Compound; Space group; System; Method; Remark; Result; experiment
Ca2SeS; R-3m; -; r²SCAN; -; formation energy -2.38 eV per atom; -
Zr4AlC2S; P-6m2, no. 187; -; r²SCAN; -; energy below which phonons contribute half of the electrical resistivity at 77 K 12 meV; -
Cu2CrS4; I-42m, no. 121; -; HSE06 + SOC; -; "undoped electrical conductivity over relaxation time along the a axis at 600 K 0.00023 ×10¹⁸ per Ω m s; undoped electrical conductivity over relaxation time along the a axis at 900 K 0.018 ×10¹⁸ per Ω m s; c-axis electrical conductivity per relaxation time σ/τ of the undoped material at 600 K 4.9e-05 ×10¹⁸ per Ω m s; c-axis electrical conductivity per relaxation time σ/τ of the undoped material at 900 K 0.0040 ×10¹⁸ per Ω m s"; -
CaMgZnF6; P-31c; at 300 K; r²SCAN; -; "lattice thermal conductivity (kL) 5.4 W/(m K); phonon thermal conductivity of the isotopically pure crystal 5.4 W/(m K); κph with boundary scattering for 100 nm grains 4.1 W/(m K); lattice thermal diffusivity 2.0 mm²/s; isochoric heat capacity per unit volume 2.77 MJ/(m³ K); mode-heat-capacity-weighted average anharmonic linewidth as a percentage of frequency 2.3"; -
BaVO2(PO4); P2_1/c, no. 14; at a temperature of 600 K; r²SCAN; -; "κL,a 0.86 W/(m K); phonon thermal conductivity along b 1.2 W/(m K); LTC along the c-axis 1.3 W/(m K)"; -
Ba3CaGe2; Ibam; holes; HSE06 + SOC; -; maximum S²σ/τ at 300 K for abs(S) ≥ 100 μV/K 4.2 ×10¹⁰ W/(m K² s); -
AgCd2AlSe4; I-42m; electrons; HSE06 + SOC; -; "600 K Seebeck coefficient when doped to 1e+18 carriers per cubic centimeter -338 μV K⁻¹; 600 K Seebeck coefficient when doped to 1e+19 carriers per cubic centimeter -157 μV K⁻¹; 600 K Seebeck coefficient when doped to 1e+20 carriers per cubic centimeter -48 μV K⁻¹"; -
AgHg2GaS4; I-42m, no. 121; -; r2SCAN + SOC; The undoped crystal's own electrons and holes change the coefficient by 10 μV/K or more up to 10¹⁸ per cm³ at 600 K and up to 10¹⁹ at 900 K, and the second set's often at heavier doping and lower temperature too. Those values, of which some even have their sign reversed, hang on the gap, and on giving electrons and holes the same relaxation time. r2SCAN usually makes a gap too narrow. HSE06 gives these bands a gap of 1.20 eV; "Seebeck coefficient at zero doping and 300 K with 1/τ(E) ∝ DOS(E) -806 μV K⁻¹; Seebeck coefficient at zero doping and 600 K with 1/τ(E) ∝ DOS(E) -366 μV K⁻¹; Seebeck coefficient at zero doping and 900 K with 1/τ(E) ∝ DOS(E) -223 μV K⁻¹"; -
Y3Ag3TeS8; R-3m, no. 166; -; r²SCAN; -; "mean Ag on-site force constant 16 N/m; mean Y on-site force constant 121 N/m; mean Te on-site force constant 146 N/m; mean S on-site force constant 91 N/m"; -
BaSr2CaTe4; P2/m, no. 10; at a temperature of 300 K; r2SCAN+rVV10; -; "median free path of the heat carriers 28 nm; median group velocity of heat-carrying phonons 1.7 km s⁻¹; κ-weighted median phonon relaxation time 15 ps"; -
PbZrO3; R-3c, no. 167; holes; r2SCAN + SOC; -; "600 K Seebeck coefficient when doped to 1e+18 carriers per cubic centimeter 668 μV K⁻¹; 600 K Seebeck coefficient when doped to 1e+19 carriers per cubic centimeter 470 μV K⁻¹; 600 K Seebeck coefficient when doped to 1e+20 carriers per cubic centimeter 277 μV K⁻¹; 600 K Seebeck coefficient when doped to 1e+21 carriers per cubic centimeter 114 μV K⁻¹"; -
low-cristobalite AlPO4; -; -; r²SCAN; -; static dielectric constant ε0 3.8; AlPO4 (phase not stated): static permittivity = 3 (microwave dielectric ceramic)